Calculated properties

AgAl6Cu2Ni (space group Cm, no. 8); LDA; density of states within about 0.4 eV of the Fermi level: 0.252 states/eV per atom
LaGe3 (space group R-3m); LDA; density of states within about 0.4 eV of the Fermi level: 0.408 states/eV per atom
Co2FeSb2Sc (space group Pmn21, no. 31), Pd at the Co position (next to 1 Fe, 4 Sb and 3 Sc), 1 in 8; PET-OMat-S (machine-learned potential); substitution energy: -0.60 eV
Al2As3In (space group Cc, no. 9), Ti at the Al position (site 1 of 2), 1 in 12; r2SCAN+rVV10 (remark: doubtful: it includes the strain energy of another functional's geometry); substitution energy: 0.68 eV
MoTa2W5 (space group Pbam, no. 55); r2SCAN; density of states within about 0.4 eV of the Fermi level: 0.398 states/eV per atom
Ca2Ni (space group Pnma, no. 62), (010) slab, 3.9 Å film; r2SCAN; surface energy: 0.76 J/m²
Ba2CaFeO6 (space group Fm-3m), (110) surface, 5.8 Å film; LDA; net moment: 0.22 μB per atom
Ca4La (space group R-3m, no. 166); PBEsol; volume: 38.9 Å³ per atom